{"formula": "initially bare Si(100), with buckled dimers (p(2×2)), after adsorbing 6.8 H per nm²", "case": "removal of one surface atom as SiH(g), 1.18 nm² cell", "xc": "HSE06//r²SCAN+rVV10", "remark": "not checked against measurements; an upper bound", "removal energy of the most easily removed site found, with surface species providing any ligands [eV]": 6.86}
{"formula": "Cu (copper)", "xc": "r²SCAN with spin–orbit coupling", "remark": "not checked against measurements", "Fermi surface area (both spin channels included) [Å⁻²]": 46.4, "average Fermi velocity [×10⁵ m/s]": 11.5, "DOS at E_F [states/(eV atom)]": 0.285}
{"formula": "4H-SiC", "sg": "P63mc", "case": "N on C's site next to interstitial H, on the quasi-cubic site of C, net spin 0 μB at charge +2 and 1 μB at charge +1", "xc": "HSE06", "remark": "a lower electronic state was found; it has rearranged away from the named sites; one charge is never the lowest (negative U); the pair isn't bound at some charges; one vibration describes it poorly; from an extrapolated curve; such barriers missed their lab check, and real ones can be far lower", "classical thermal barrier for electron capture from the 1D configuration-coordinate model, starting charge state +2 [eV]": 0.02, "activation barrier for capture of an electron at charge +2, Marcus model [eV]": 0.09, "Marcus activation energy for hole capture by the defect in charge state +1 [eV]": 0.00}
{"formula": "amorphous SiO2 with 4.1 OH per nm²", "case": "reaction [C4H9O3P]H* + HfCl4 → [C4H9O3P]HfCl3* + HCl at a full inhibitor layer of butylphosphonic acid (bound by BuPO3H2 + OH* → PC4H10O3* + H2O; 3.4 per nm²), 1.45 nm² cell, gas at 10 Pa", "xc": "transition-state theory on ωB97M-V//r²SCAN+rVV10", "remark": "not checked against measurements; a chelated product may be lower; one patch of a glass that a learned potential made; the separated products may be too high; the slab has a lower form; with estimated vibrations", "E_A (Arrhenius) for volatile product desorption at 250 °C [eV]": 0.44, "log10 k_des (k_des in s⁻¹) for the gaseous product at 250 °C": 11.1}
{"formula": "In-Zn-O in the amorphous phase (In:Zn at. ratio 5:1)", "case": "O atom (neighbours In at 2.10 Å (which has 5 O), In at 2.12 Å (5 O), In at 2.15 Å (6 O); 2.96 Å from the defect) at an O vacancy (charge +1; the missing O was bonded to 3 In; nearest metals In at 1.9 Å, In at 2.0 Å, In at 2.1 Å, In at 3.5 Å and In at 3.8 Å)", "xc": "r2SCAN", "remark": "a learned potential made the glass; it may ionize in a larger cell; this form is never the stable one in HSE06", "local s spin magnetization inside the PAW sphere [electrons]": 0.004, "n_p↑ − n_p↓ within the atomic PAW sphere [electrons]": 0.042}
{"formula": "[CuF4]²⁻(aq)", "case": "square planar, doublet", "xc": "B3LYP-D4/C-PCM with no outer waters", "internuclear distance of the Cu–F bond [Å]": 1.919}
{"formula": "A-lanthanum oxide", "case": "Mn replacing La, total magnetization (μB): 4 for q = 0, 5 for q = -1", "xc": "HSE06", "remark": "a lower electronic state was found; such energies were too low in their lab check", "vertical optical emission energy, conduction band to defect, charge 0 before capture [eV]": 0.44, "vertical photoionization energy for electron emission from charge state -1 [eV]": 4.83}
{"formula": "single gas-phase pair of neutral H and Br atoms", "case": "b = 0 trajectory on the lowest electronic state found, as a function of relative translational energy", "xc": "scalar-relativistic CCSD(T)", "remark": "not checked against measurements", "minimum approach distance at an energy of 1000 eV [Å]": 0.1701, "minimum approach distance at an energy of 3000 eV [Å]": 0.0887}
{"formula": "amorphous InGaZnO4 with a low mass density of 4.75 g cm⁻³", "case": "In atom (bonded to 5 O at 2.06 to 2.30 Å), sample 6, generated by quenching, no defect introduced", "xc": "r²SCAN with semicore states", "remark": "such values missed their lab check, which had only other elements; a learned potential made the glass", "¹¹⁵In NQCC (C_Q) [MHz]": -165}
{"formula": "single Ru atom adsorbed on Rh(111) at a biaxial strain of −3%", "xc": "r²SCAN+rVV10", "remark": "not checked against measurements; the slab's magnetism may be an artefact", "hopping barrier along the easiest diffusion direction [eV]": 0.108}
{"formula": "elementary step HI* + O* → OH* + I* on Al3Ti(110) with Al termination", "xc": "harmonic transition-state theory on optB88-vdW//rev-vdW-DF2", "remark": "the same calculation in rev-vdW-DF2 missed its lab check on barriers", "log10(k_f/s⁻¹) at 200 °C, per site at unit coverages": 12.9, "log10(k_f/s⁻¹) at 300 °C, per site at unit coverages": 12.8, "log10(k_f/s⁻¹) at 400 °C, per site at unit coverages": 12.8, "base-10 logarithm of the per-site reverse rate constant in s⁻¹ at 300 °C and unit coverages": 8.8}
{"formula": "pristine bixbyite-type In2O3(111)", "case": "C atom (in C5H7O2; bonded to O and 2 C; one of 2 alike) of reacted acetylacetone (enol) (split into C5H7O2 (on In) and H (on O)), coverage = 0.56/nm2", "xc": "PBEsol ΔSCF on r²SCAN+rVV10 geometries", "remark": "not checked against measurements; other products may be lower; less sure, as electrons probably drifted into a level that the hole pulls down", "C 1s core-level shift relative to C bonded to O and 2 C in gas-phase Hacac (heavy-atom neighbors at 1.31, 1.38 and 1.49 Å) [eV]": -0.74}
{"formula": "gas-phase reaction GaCl2(OH) → GaCl2 + OH", "xc": "CCSD(T)//PBE0-D3(BJ)", "remark": "not checked against measurements", "DH_298 (bond dissociation enthalpy) [kJ mol⁻¹]": 423.1}
{"formula": "sphalerite-type GaN with Ca and Si occupying 12.5% and 12.5% of the cation sublattice, respectively", "case": "stress-free, Ga36Ca6Si6N48 SQS supercell, one configuration", "xc": "PBEsol", "remark": "not checked against measurements", "cell parameter a [Å]": 4.540}
{"formula": "monoclinic hafnium oxide", "sg": "P21/c, monoclinic", "case": "Ir replacing Hf, total magnetic moment 3 μB for q = +2 and 2 μB for q = +1, metastable configuration at q = +1", "xc": "HSE06", "remark": "the spin is unsure; the host also self-traps holes; such energies were too low in their lab check", "vertical optical emission energy, defect to valence band, charge +1 before capture [eV]": 0.13, "optical ionization energy (vertical) for hole detrapping from charge +2 [eV]": 1.75}
{"formula": "Al substituting for Co at the coincidence interface of Si-terminated CoSi2(111) with N-terminated WC-type TaN(0001)", "case": "Co-site substitutional solute 0.4 Å off the interface plane, 1 solute per 0.86 nm², 7:12 surface-cell ratio, 10.9° in-plane rotation, TaN under -2.2% and -2.2% strain", "xc": "r2SCAN", "remark": "not checked against measurements; an idealized interface, with no sites tried inside the TaN; a lower structure may exist; the clean interface may be only metastable; the solute relaxes over 1 Å off that site", "energy of the segregated solute minus that of the solute on a substitutional site in bulk CoSi2 [eV]": -1.99}